Simulation summary

## O vacancy decorated with NH near the interface of amorphous HfO2 on amorphous SiO2, 0.3 Å into the amorphous HfO2 from interface 1
DFT-HSE06 results
remark: one site in one model; this method missed its lab check
(+2/0) charge transition level above the VBM of amorphous HfO2: 1.11 eV